Computed values

Within HSE06 on r²SCAN geometries, an O atom (bonded to 4 In; 3.55 Å from the defect) at an O vacancy holding one H (charge -1; as H on metal; the missing O was bonded to 2 In and 1 Zn; nearest metals In at 1.6 Å, In at 1.8 Å, Zn at 2.2 Å, Zn at 2.6 Å and In at 3.4 Å) in amorphous InGaZnO4 of low density (5.24 g/cm³) (remark: such values missed their lab check; a learned potential made the glass; metals trap two of the electrons, and in HSE06 such forms are almost never as stable as charge +1) is found to have a C_Q(¹⁷O) of 2.64 MHz.